First-principles data

compound; symmetry; system; theory; result
Rb₂SrGeSe₄; #18; -; r2SCAN; V/N 35 Å^3/atom
BaGe₅; #74; -; r2SCAN, for the best-conducting or the mean polarisation; lowest plasmon energy for the most conductive or the average polarisation 12.92 eV
TlZn(CN)₃; #167; -; r2SCAN; net magnetization 0.0 μ_B/atom
SrGaSiH; P-3m1; -; r2SCAN+D3; E_form -0.5 eV per atom
ZnAlSbS; #160; -; r2SCAN+rVV10; V/N 24 Å^3/atom
Sc₃PdC₄; #71; -; r2SCAN; V/N 12 Å^3/atom
Hf₂AlN MAX phase; #194; -; r2SCAN; net magnetization 0.0 μ_B/atom
RbAgSb₂Te₄; #166; -; r2SCAN+rVV10; "calculated density 6.10 g/cm3; decomposition energy ΔEd (compound minus competing phases) 25 meV atom⁻¹; cohesive energy 2.79 eV per atom"
TlTiS₂; #166; wavelength: 633, thickness: 10; r2SCAN, from the optical spectrum; free-carrier plasma frequency ωp 4.04 eV
3R beta-CuSCN; R3m; -; r2SCAN+rVV10; εs 5
NbHTe₂; #160; -; r2SCAN+rVV10; "calculated density 7.04 g/cm3; decomposition energy ΔEd (compound minus competing phases) -145 meV atom⁻¹; cohesive energy 4.09 eV per atom"
Li₃YBi₂Se₂S₄; #164; -; r2SCAN; V/N 22 Å^3/atom
YZnAlSi; #47; -; r2SCAN; V/N 18 Å^3/atom
NiSbTe; P3m1; -; r2SCAN+rVV10; net magnetization 0.0 μ_B/atom
LiRhPtAl; F-43m; -; PBEsol; bulk resistivity at room temperature 3 uOhm cm
zuktamrurite (FeP₂); -; -; PBEsol; "high-frequency dielectric constant 22.04; lowest optical phonon frequency ω_opt(Γ) 210 cm-1; highest Γ-point phonon frequency including LO–TO splitting 507 cm-1; mean Born dynamical charge on Fe -6.29 e; greatest of the three principal refractive indices 5.07"
ZrO₂; #113; -; r2SCAN; net magnetization 0.0 μ_B/atom
MgAl2SiAs4; I-4; -; r2SCAN+rVV10; E_form -0.5 eV per atom
ZnTiN₂; #33; -; Boltzmann equation in r2SCAN; "ratio of coherence conductivity κc to total lattice thermal conductivity κL at 300 K (BTE with the r2SCAN functional) 1 %; average lattice thermal conductivity at 300 K from the Boltzmann transport equation with r2SCAN 24.80 W/m-K; r2SCAN Boltzmann-transport lattice thermal conductivity anisotropy (highest/lowest direction) at 300 K 1.02; lattice thermal conductivity along the least conductive direction at 300 K (r2SCAN) 24.70 W/m-K; average phonon broadening relative to mode frequency at 300 K from the BTE with the r2SCAN functional 1.2 %"
SrB₂C₂; #140; temperature: 300; Boltzmann equation in PET-MAD (on a structure that the potential relaxed and DFT didn't); "average phonon thermal conductivity at 300 K from Boltzmann transport with an ML potential 31.90 W/m-K; direction-averaged LTC in the isotopically pure limit at 300 K (MLP-based phonon BTE) 35.00 W/m-K; mean relative phonon linewidth at 300 K (BTE, machine-learning potential) 0.9 %; Λ50 at 300 K (phonon BTE, MLIP) 28.2 nm"
LiGaSiTe4; I-4; -; r2SCAN+rVV10; V/N 30 Å^3/atom
RbB₂F₇; #1; -; r2SCAN+rVV10; "lowest optical phonon frequency ω_opt(Γ) 35 cm-1; highest Γ-point phonon frequency including LO–TO splitting 1303 cm-1"
BiCdO₃; #146; -; HSE06; calculated min. direct gap 1.91 eV
BaZn₅; #191; -; r2SCAN, for the best-conducting or the mean polarisation; lowest plasmon energy for the most conductive or the average polarisation 10.85 eV